DFT results

Task: estimate the the RPA on formation and cohesion (on r2SCAN's orbitals) result for InLiMg4Si (space group #123).
Answer: RPA cohesive energy 2.13 eV atom⁻¹